DFT results

Crystal & Case & Method & Remark & ⁷¹Ga quadrupolar coupling constant C_Q [MHz] \\
\hline
a-InGaZnO$_{4}$ obtained at a quenching rate of 3 K ps⁻¹ & Ga atom (bonded to 4 O; to 5 O without the defect; 2.44 Å from the defect) at interstitial H (charge -1; as a hydroxyl; nearest metals Ga at 2.4 Å, Ga at 2.4 Å, Zn at 2.5 Å, In at 3.1 Å and In at 3.2 Å) & HSE06 on r²SCAN geometries & such values missed their lab check; a learned potential made the glass; metals trap two of the electrons, and in HSE06 such forms are almost never as stable as charge +1; includes a lasting rearrangement of the glass & 26.6 \\